DFT results

CdLi2Sn (F-43m) by DFT-HSE06 → V/N 19.3 Å^3/atom
Al2Co5V (R-3m) by DFT-r2SCAN (remark: doubtful) → V/N 11.5 Å^3/atom
Al5P2AsSb2 (Imm2) by DFT-PBEsol (remark: doubtful: it relaxed to a cell whose proportions differ from the given one's by over 8%) → V/N 24.2 Å^3/atom
CSc4 (Cmce) by DFT-r2SCAN → V/N 20.7 Å^3/atom
FeNiPd2 (P2/m), at a pressure of 4 GPa by vdW-DF-C09 → V/N 12.8 Å^3/atom
ZrTa2SiC4 (R3m) by DFT-r2SCAN → V/N 11.0 Å^3/atom
GaTaW2 (Ama2) by SevenNet-0 (machine-learned potential) → V/N 16.1 Å^3/atom
CsKLaBiSe4 (P2/m) by DFT-HSE06 → V/N 33.8 Å^3/atom
Eu3SnTe5Zn (R3m), at a pressure of 0.5 GPa by DFT-PBEsol → V/N 30.1 Å^3/atom
Bi3CuLa2Rh4 (P-4m2) by DFT-PBEsol → V/N 21.4 Å^3/atom
AsFeHf (P-62m) by PET-OMat-S (machine-learned potential) (remark: not the ground state) → V/N 15.4 Å^3/atom
B4Ni (R-3m), under biaxial strain of -0.8% in the (0001) plane by DFT (LDA) → V/N 7.0 Å^3/atom
PdAg3Au3In5 (P3m1) by DFT-PBEsol → V/N 21.1 Å^3/atom
H3P (Ama2) by PBEsol+D3(BJ) → V/N 11.5 Å^3/atom
Fe4PtNi (P6/mmm), -2% biaxial strain in the (0001) plane by PET-OMat-S (machine-learned potential) → V/N 11.1 Å^3/atom
AuInO2 (P6_3/mmc) by DFT-r2SCAN → V/N 14.8 Å^3/atom